Simulation summary

t-phase ZrO2 (P42/nmc) with 3.12% Zn (cation-site basis) and 1.56% compensating O vacancies (O-site basis) (in-plane lattice fixed to the polar phase's (111) plane at 0% biaxial strain, most stable orientation of this phase, one Zr31ZnO63 special quasirandom structure) was studied in DFT-LDA (remark: the same calculation in r2SCAN+rVV10 missed its lab check), where its energy relative to the polar o-phase (Pca2_1) film equals -2.5 meV per formula unit.
Within r2SCAN+rVV10, the band of the O-H stretch of hydrogen-bonded OH bonded to two Al (one mode per cell) at the reacting site after the step O-H* + Ru(EtCp)2 → O-Ru(EtCp)* + EtCpH on hydroxylated α-Al2O3(0001) (15.3 bridging OH/nm²) (1.4 nm² supercell) (remark: not checked against measurements; the product may have lower forms) is found to have an infrared intensity per cell for polarization perpendicular to the surface of 0.0 km/mol.
Within GGA-PBEsol, antipolar orthorhombic (Pbca) ZrO2 with Sr on 3.12% of the cation sites and Mo on 3.12% of the cation sites (stress-free, one quasi-random Zr30SrMoO64 cell) (remark: not checked against measurements) is found to have an energy referenced to the polar Pca21 structure of -12.7 meV per formula unit.
Within RPBE//r2SCAN+rVV10, the etch step (*Si)(*SiH)SiI2 → the surface without it + SiI2(g) (SiI2 leaving; once the site has reacted with 1 HI) on Si(110) with a monolayer of H (one on each outermost Si atom) (1.25 nm² supercell) (remark: r2SCAN+rVV10 missed its lab check on desorption) is found to have a ΔE_r (final state: separated products) of -0.49 eV and an energy required to desorb the volatile reaction product of -0.20 eV.
A Ge vacancy next to the H interstitial in Ge (at the measured lattice, charge -2, spin 1/2, about Cs symmetry, nucleus: Ge with 3 Ge at 2.47 to 2.54 Å and 1 H at 2.64 Å, with the most spin, mean of 2 alike) was studied in DD-PBE0 on HSE06 geometries (remark: probably depends on the cell's size; sensitive to the k-mesh), where its spin density integrated over the atom's Voronoi cell equals 0.127 electrons.
Within PBE0-D3(BJ) on r2SCAN+rVV10 geometries, one triplet O2 molecule in As2Se3 glass (energetically preferred site in one glass model, centered 2.86 Å from the nearest atom of the unperturbed network, closest approach O–Se at 3.15 Å) (remark: not checked against measurements; a learned potential made the glass; the search can miss sites where the gas takes an electron or reacts) is found to have an incorporation energy E_inc (free-gas reference, negative means bound) of -0.09 eV.
Within DD-r2SCAN, Co on Y's site in cubic Y2O3 [Ia-3] (in its lowest form at each charge) (remark: the supercell may bias an open shell's anisotropy; not checked against measurements) is found to have a lowest diagonal component of the elastic dipole tensor in its principal axes, for charge state -2 and a Fermi level at the valence band edge (positive if it swells the crystal) of 0.7 eV, an intermediate principal value of the force dipole tensor (elastic dipole, positive for dilation of the crystal) in the -2 charge state, E_F at the valence band top of 2.6 eV and a largest elastic dipole eigenvalue at charge -2, Fermi energy at the valence-band maximum (positive if the lattice expands) of 7.4 eV.
SiMe3Cl adsorbed on hydroxylated monoclinic ZrO2(001), with 7.5 bridging OH per nm² (0.93 intact molecules per nm²) was studied in r2SCAN+rVV10 (remark: at best metastable, as a reacted form is lower in r2SCAN+rVV10), where its minimum Cl-Zr distance between adsorbate Cl and surface Zr equals 3.20 angstrom, its shortest O-H···Cl hydrogen bond length, from surface H to acceptor Cl equals 2.52 angstrom and its largest change in Si–Cl bond distance upon adsorption equals 0.043 angstrom.
A surface Si atom (bonded to 3 N, and to O of the adsorbate; 0.3 Å below the adsorbate-free surface's top heavy atom; Si-N 1.61 to 1.80 Å, Si-adsorbate O 1.71 Å) beside intact adsorbed CoCp(CO)2 on β-Si3N4 (0001) surface without adsorbates (adsorbate coverage of 0.67 per nm²) was studied in r2SCAN on r2SCAN+rVV10 geometries (remark: the surface is metastable, as it has a lower form), where its Si Bader charge (ground state) equals 3.09 e and its final-state Bader charge of Si, including the core-hole charge equals 3.07 e.
Within PBEsol on rescaled r2SCAN geometries, the Mn-Mn pair (Mn on Ru's site) in Ru [P63/mmc] (96-site supercell, 5.05 Å apart, on lattice sites 5.06 Å apart, sharing 1 host neighbour, antiparallel moments) (remark: the same calculation in r2SCAN missed its lab check on indium's pairs in Cu and Ag; the functionals find different magnetic states) is found to have an E_bind (> 0 attractive, < 0 repulsive) of 0.006 eV.
Within r²SCAN, an O atom (bonded to 1 Ga and 2 Zn; 3.13 Å from the defect) at interstitial H (charge -1; as H on metal; nearest metals Zn at 1.7 Å, Ga at 1.7 Å, Ga at 2.7 Å, Zn at 2.8 Å and Zn at 3.1 Å) in amorphous Ga-Zn oxide (Ga:Zn = 1:2) (remark: not checked against measurements; a learned potential made the glass; usually not the lowest form at this charge; without the cell's charged background, about 0.2 eV higher per unit of positive charge; with the core hole its sign may differ) is found to have an initial-state O 1s core-level binding energy shift relative to the O average in the defect-free film of -0.13 eV and a defect-induced initial-state shift in the O 1s binding energy of the same atom of 0.21 eV.
An O atom (bonded to 1 In, 2 Ga and 1 Zn at 1.88 to 2.29 Å) in amorphous In-Ga-Zn-O (In:Ga:Zn = 1:3:2) (non-defective cell, melt-quench realization 6) was studied in LAK on r2SCAN geometries (remark: such values missed their lab check; a learned potential made the glass), where its nuclear quadrupole coupling constant C_Q of ¹⁷O equals 2.60 MHz.